Compound; Space group; Case; Functional; Remark; Result
α-Al2O3; R-3c; Mg on Al's site next to interstitial H, in its lowest form at each charge; DFT-HSE06; not checked against measurements; "charge-state transition level (2+/0) referenced to the VBM 0.42 eV; pressure dependence of the (+2/0) level above E_V, d(E_T − E_V)/dP -12 meV/GPa; d(E_C − E_T)/dp, +2/0 level 63 meV/GPa"
LuAlSi; Cmcm; r2SCAN structure, axes a < c < b; LAK; -; "G/A (ballistic) across (001) 0.371 ×10¹⁵ S/m²; G/A (ballistic) across (100) 0.531 ×10¹⁵ S/m²; G/A (ballistic) across (010) 0.288 ×10¹⁵ S/m²; G/A (ballistic) across (110) 0.504 ×10¹⁵ S/m²; G/A (ballistic) across (101) 0.474 ×10¹⁵ S/m²; G/A (ballistic) across (011) 0.363 ×10¹⁵ S/m²"
Ru; P63/mmc; interstitial Ru at the basal ⟨a⟩ edge dislocation, 1/3⟨11-20⟩(0001) slip system, line direction ξ = ⟨1-100⟩, 1 defect per 9.3 Å of line length; r2SCAN on PBEsol geometries; "this method missed its lab check in other metals; may not be converged with the cell's size"; defect–dislocation interaction energy, with attraction counted as positive 7.96 eV
1/2 W2Br8S2(s) → WBr4S(g); -; molecular solid, P21/c, 2 f.u. per primitive cell; rev-vdW-DF2; "this method missed its lab check on differences between like compounds; this functional's sublimation energies depend on the pseudopotentials"; "sublimation energy excluding zero-point and thermal contributions 105.2 kJ mol⁻¹; ΔH_sub(298 K) 100.3 kJ mol⁻¹"